CrFeIr2 (space group Pmmm) (+1% biaxial strain in the (001) plane) was studied in PBEsol+DMFT, where its largest local d moment surviving at long times in the paramagnet equals 1.469 μ_B, its largest instantaneous d-shell magnetic moment equals 2.252 μ_B and its quasi-particle mass in units of the bare band mass equals 2.283.